Simulation summary

GGA-PBEsol gives Ga2Mg2O5 in No. 194 an extinction coefficient at 193 nm of 0.601, a long-wavelength refractive index (mean over directions) of 1.938 and a birefringence (extraordinary less ordinary index) of -0.084.